Al-terminated D513 Cu2Al3(0001) with a flat, clean surface, cut with its top layer 0.95 Å above the next (Cu) layer, primitive surface cell / r2SCAN / first interlayer spacing relaxation (negative if contracted): -4.8 %
Al/Pd-terminated B20 PdAl(210) with a flat, clean surface, terminated with the top layer 0.21 Å above the next (Al/Pd) layer, (1×1) surface cell / r2SCAN / first interlayer spacing relaxation (negative if contracted): -8.9 %
clean, flat Al-terminated B32-LiAl(111) surface, terminated with the top layer 0.92 Å above the next ((Li)) layer, (1×1) surface cell / r2SCAN / first interlayer spacing relaxation (negative if contracted): -2.0 %
pristine (010) surface of MnP-type PtSi, slab cell with in-plane area A = 134 Å^2 / r2SCAN / first interlayer spacing relaxation (negative if contracted): -7.2 %
clean, flat Si-terminated C40-VSi2(10-10) surface, cut with its top layer 0.64 Å above the next (Si) layer, termination variant 1, primitive surface cell / r2SCAN / first interlayer spacing relaxation (negative if contracted): -10.3 %
Al5Mo (R-3c) (10-11) plane, Al-terminated, no roughness or adsorbates, cut with its top layer 0.32 Å above the next (Al) layer, termination variant 1, primitive surface cell / r2SCAN / first interlayer spacing relaxation (negative if contracted): 56.1 %
Si-terminated C54 TiSi2(010) with a flat, clean surface, cut with its top layer 0.72 Å above the next (Ti) layer, 163 Å² surface cell, with a the shortest axis and c the longest / r2SCAN (remark: the bare face reconstructs in this cell) / first interlayer spacing relaxation (negative if contracted): -13.3 %
Al-terminated D022 Al3Nb(001) with a flat, clean surface, 1×1 lateral periodicity / r2SCAN / first interlayer spacing relaxation (negative if contracted): -1.9 %
ideal flat Al-terminated Ru2Al3(101) surface in the Os2Al3-type phase, free of adsorbates, terminated with the top layer 0.60 Å above the next ((Ru)) layer, (1×1) surface cell / r2SCAN / first interlayer spacing relaxation (negative if contracted): 0.9 %
Al-terminated L10 TiAl(110) with a flat, clean surface, 1×1 lateral periodicity / r2SCAN / first interlayer spacing relaxation (negative if contracted): -8.3 %
clean, flat Si-terminated C49-ZrSi2(110) surface, terminated with the top layer 0.37 Å above the next ((Si)) layer, (1×1) surface cell / r2SCAN / first interlayer spacing relaxation (negative if contracted): -12.7 %
ideal flat Ru-terminated RuSi(100) surface in the CsCl-type phase, free of adsorbates, 1×1 lateral periodicity / r2SCAN / first interlayer spacing relaxation (negative if contracted): -17.3 %
P-3m1 Pt2Al3(01-12) with a flat, clean surface, slab cell with in-plane area A = 151 Å^2 / r2SCAN / first interlayer spacing relaxation (negative if contracted): -2.2 %
Al-terminated D513 Ni2Al3(0001) with a flat, clean surface, terminated with the top layer 1.00 Å above the next ((Ni)) layer, (1×1) surface cell / r2SCAN / first interlayer spacing relaxation (negative if contracted): -9.6 %
CuAl (C2/m) (20-1) plane, Al-terminated, no roughness or adsorbates, cut with its top layer 0.51 Å above the next (Al) layer, termination variant 1, primitive surface cell, cell with β = 125° / r2SCAN / first interlayer spacing relaxation (negative if contracted): 32.2 %
ideal flat Si-terminated RhSi(100) surface in the MnP-type phase, free of adsorbates, terminated with the top layer 0.73 Å above the next ((Si)) layer, (1×1) surface cell / r2SCAN / first interlayer spacing relaxation (negative if contracted): 25.3 %
Al-terminated C15 Al2Ca(100) with a flat, clean surface, 1×1 lateral periodicity / r2SCAN / first interlayer spacing relaxation (negative if contracted): -32.1 %
ideal flat Si-terminated ScSi(110) surface in the CrB-type phase, free of adsorbates, terminated with the top layer 0.60 Å above the next ((Si)) layer, (1×1) surface cell / r2SCAN / first interlayer spacing relaxation (negative if contracted): -16.3 %
Si/Ti-terminated FeB-type TiSi(001) with a flat, clean surface, terminated with the top layer 1.13 Å above the next (Si/Ti) layer, (1×1) surface cell / r2SCAN / first interlayer spacing relaxation (negative if contracted): -10.8 %
Ni-terminated δ-Ni2Si(100) with a flat, clean surface, terminated with the top layer 0.19 Å above the next ((Si)) layer, (1×1) surface cell / r2SCAN / first interlayer spacing relaxation (negative if contracted): -78.7 %
clean and atomically smooth fcc Ir(311) surface, 1×1 lateral periodicity / r2SCAN / first interlayer spacing relaxation (negative if contracted): -24.3 %
Al-terminated θ-CuAl2(110) with a flat, clean surface, cut with its top layer 1.35 Å above the next (Al) layer, termination variant 1, primitive surface cell / r2SCAN / first interlayer spacing relaxation (negative if contracted): -8.1 %
ideal flat Ir-terminated IrAl(100) surface in the CsCl-type phase, free of adsorbates, 1×1 lateral periodicity / r2SCAN / first interlayer spacing relaxation (negative if contracted): -16.3 %
hcp Ru(10-11) with a flat, clean surface, cut with its top layer 0.34 Å above the next, primitive surface cell / r2SCAN / first interlayer spacing relaxation (negative if contracted): -16.5 %